Formula, Space group, Theory, Remark, Energy of formation [eV/atom], experiment
Sn2Ge6Se6TeS, Imm2, r2SCAN, -, -0.18, -
TaAu5, P4/mmm, r2SCAN, -, -0.05, -
V2WSi6, C222, SCAN, doubtful: it includes the strain energy of another functional's geometry, -0.36, -
Ca4Pd4AsP3, Fmm2, PBEsol, -, -1.03, -
Cd4ZnS5, I-4, PBEsol+D3(BJ), -, -0.71, -
Ti2Ta2AlC3, P3m1, r2SCAN, -, -0.85, -
Yb3Ag2HgGe3, Amm2, LDA, -, -0.66, -
Y3AsS2, Immm, SevenNet-l3i5 (machine-learned potential), -, -1.90, -
Ba4Ru4As3P, I4mm, BEEF-vdW, doubtful: it includes the strain energy of another functional's geometry, -0.69, -
La2AsSe, P4/mmm, r2SCAN, -, -2.10, -
RhNi4Al5, P4/mmm, HSE06, doubtful: it includes the strain energy of another functional's geometry, -0.84, -
In6TaVO8, Pmm2, PBEsol, -, -1.56, -
ilmenite-type sodium manganese trichloride, -, SCAN, doubtful: it includes the strain energy of another functional's geometry, -1.79, "formation enthalpy = -214.5 kcal/mol, or -1.86 eV/atom (298 K, solution calorimetry)"
GaSn2Sb, I-42d, optB88-vdW, doubtful: it includes the strain energy of another functional's geometry, 0.00, -
Sr6CuAg5Zn6, P-62m, BEEF-vdW, doubtful: it includes the strain energy of another functional's geometry, -0.22, -
Hf3Pt2NiAl3, P-62m, HSE06, -, -1.02, -
HgZnSe2, I-42d, r2SCAN, -, -0.54, -
Al2Se5, C2/m, rVV10, -, -0.57, -
Pt3Sn2, Pnma, PET-OMat-S (machine-learned potential), -, -0.42, -
In3GaAl8As12, Cm, PBEsol, -, -0.36, -
RbSrCl3, Pnma, r2SCAN, -, -2.61, -
Cs5F4Cl, C2/m, r2SCAN, -, -2.71, -
CdBeHg2Te4, I-42m, PBEsol, -, -0.24, -
BaPbZr2O6, Imm2, AM05, doubtful: it includes the strain energy of another functional's geometry, -2.85, -